{"compound": "Nb3Cu2", "space_group": "I4/mmm", "system": "W_Nb (next to 2 Cu and 12 Nb), 1 of 15 replaced", "method": "GGA-PBEsol", "N(E) within ~0.4 eV of EF [states/eV per atom]": 0.590}
{"compound": "MgRh4ZnGa2", "space_group": "P4/mmm", "system": "V_Ga^× (site 2 of 2), 32-atom supercell", "method": "GGA-PBEsol", "N(E) within ~0.4 eV of EF [states/eV per atom]": 0.500}
{"compound": "CaPtSi", "space_group": "P213", "method": "GGA-PBEsol", "N(E) within ~0.4 eV of EF [states/eV per atom]": 0.319}
{"compound": "HfTa2MoC4", "space_group": "I-4m2", "system": "Sn_Ta (site 1 of 2), doped with 25% tin", "method": "r2SCAN+rVV10+SOC", "N(E) within ~0.4 eV of EF [states/eV per atom]": 0.304}
{"compound": "Ti2NbPd9", "space_group": "P4/mmm", "system": "V_Pd^× (site 3 of 4), 48-atom supercell", "method": "GGA-PBEsol", "N(E) within ~0.4 eV of EF [states/eV per atom]": 1.078}
{"compound": "Hf5In3", "space_group": "P63/mcm", "system": "W substituting for Hf (8-fold site), 1 in 20", "method": "r2SCAN+SOC", "N(E) within ~0.4 eV of EF [states/eV per atom]": 0.700}
{"compound": "Zr6VSb2", "space_group": "P31m", "system": "neutral Zr vacancy (11-fold site), 27-atom cell", "method": "r2SCAN+SOC", "remark": "doubtful: the average over energy may be far from the value at the Fermi level itself, and can even change the other way", "N(E) within ~0.4 eV of EF [states/eV per atom]": 0.870}
{"compound": "Ta3MoS6Se2", "space_group": "Imm2", "method": "HSE06+D3(BJ)", "N(E) within ~0.4 eV of EF [states/eV per atom]": 0.408}
{"compound": "Pd4AuIn3", "space_group": "P4/mmm", "method": "optB88-vdW", "N(E) within ~0.4 eV of EF [states/eV per atom]": 0.364}
{"compound": "ordered Hf2Ge0.5Si0.5", "space_group": "I422", "method": "r²SCAN", "N(E) within ~0.4 eV of EF [states/eV per atom]": 0.390}
{"compound": "SrCa2Zn2Si2", "space_group": "R-3m", "system": "Sr_Ca^×, 28-atom supercell", "method": "r2SCAN+SOC", "N(E) within ~0.4 eV of EF [states/eV per atom]": 0.394}
{"compound": "Y6BiSb2O6", "space_group": "Fmmm", "method": "GGA-PBEsol", "remark": "doubtful: it relaxed to a cell whose proportions differ from the given one's by over 8%", "N(E) within ~0.4 eV of EF [states/eV per atom]": 0.144, "mixing energy relative to Y2BiO2 and Y2SbO2 in the I4/mmm structure [meV per atom]": 0.344}
{"compound": "Nb6CuAs2", "space_group": "P-62m", "method": "DFT-LDA", "N(E) within ~0.4 eV of EF [states/eV per atom]": 0.803}
{"compound": "Ag8As", "space_group": "I4/mmm", "method": "rVV10", "N(E) within ~0.4 eV of EF [states/eV per atom]": 0.306}
{"compound": "ZrV7C4S4", "space_group": "Cmc21", "system": "distant pair", "method": "r²SCAN", "N(E) within ~0.4 eV of EF [states/eV per atom]": 0.657, "defect–defect interaction energy (negative if attractive) [eV]": -0.040}
{"compound": "TiCoNiZn", "space_group": "F-43m", "system": "V_Zn^×, 32-atom supercell", "method": "GGA-PBEsol", "N(E) within ~0.4 eV of EF [states/eV per atom]": 0.738}
{"compound": "BeAg2SnTe4", "space_group": "I-42m", "system": "Hg_Ag, 1 of 8 replaced", "method": "GGA-PBEsol", "remark": "doubtful: the average over energy may be far from the value at the Fermi level itself, and can even change the other way", "N(E) within ~0.4 eV of EF [states/eV per atom]": 0.257}
{"compound": "CaMgGa2", "space_group": "P4/mmm", "system": "Al_Ga, 1 of 16 replaced", "method": "HSE12", "N(E) within ~0.4 eV of EF [states/eV per atom]": 0.261}
{"compound": "WPt2Ge3", "space_group": "Pmc21", "system": "Pt_Ge^× (next to 2 Pt and 4 W), 24-atom supercell", "method": "HSE12", "N(E) within ~0.4 eV of EF [states/eV per atom]": 0.263}
{"compound": "Mg5Rh2Pt", "space_group": "Pbam", "system": "Co_Pt, 1 of 4 replaced", "method": "HSE", "N(E) within ~0.4 eV of EF [states/eV per atom]": 0.279}
{"compound": "NbMoN", "space_group": "P3m1", "system": "Sn_Nb, 1 of 9 replaced", "method": "r²SCAN", "N(E) within ~0.4 eV of EF [states/eV per atom]": 0.595}
{"compound": "Sr3Ag11", "space_group": "C2/m", "system": "K_Sr (16-fold site), 1 of 6 replaced", "method": "rMS-RPBEl", "N(E) within ~0.4 eV of EF [states/eV per atom]": 0.324}
{"compound": "trinickel silicide (Ni3Si)", "space_group": "Pm-3m", "system": "Sb_Si, 1 of 8 replaced", "method": "LDA (VWN)", "N(E) within ~0.4 eV of EF [states/eV per atom]": 0.578}
{"compound": "YScPd", "space_group": "Pnma", "method": "HISS", "N(E) within ~0.4 eV of EF [states/eV per atom]": 0.829}
{"compound": "NiTa2Se6", "system": "ultrathin sheet", "method": "MS0", "N(E) within ~0.4 eV of EF [states/eV per atom]": 0.178}
{"compound": "NbRhSi", "space_group": "Pnma", "system": "neutral Si-on-Rh antisite, 24-atom cell", "method": "r2SCAN+SOC", "N(E) within ~0.4 eV of EF [states/eV per atom]": 0.444}
{"compound": "Mg3Y3CuSi2", "space_group": "P-62m", "method": "DFT-LDA", "N(E) within ~0.4 eV of EF [states/eV per atom]": 0.394}
{"compound": "Ti3Pt5Ag4", "space_group": "Cm", "method": "GGA-PBEsol", "N(E) within ~0.4 eV of EF [states/eV per atom]": 0.772, "mixing energy relative to Pt2Ag and Ti2Ag in the Cmmm structure [meV per atom]": -401.3}
{"compound": "Ba2Pd3Ga4Sn", "space_group": "C222", "system": "K_Ba, 1 of 6 replaced", "method": "HSE", "N(E) within ~0.4 eV of EF [states/eV per atom]": 0.406}
{"compound": "Pt9Cu3B5", "space_group": "P-62m", "method": "HISS", "N(E) within ~0.4 eV of EF [states/eV per atom]": 0.173}
{"compound": "Ba5Au2Ga", "space_group": "Fmmm", "system": "Li substituting for Au, 1 in 8", "method": "HSE", "N(E) within ~0.4 eV of EF [states/eV per atom]": 0.831}
{"compound": "PdNiGe", "space_group": "P31m", "system": "Ga_Ge (next to 6 Ni and 3 Pd), 1 of 9 replaced", "method": "r²SCAN", "N(E) within ~0.4 eV of EF [states/eV per atom]": 0.350}